First-principles data

r2SCAN+rVV10 run on silver cadmium indium sulfide (AgCd₂InS₄) in Cm finished: V/N = 24.6 Å^3/atom
r2SCAN+rVV10 run on CrRh₇Se₃₆Cl₂₄ in P1 finished: V/N = 25.9 Å^3/atom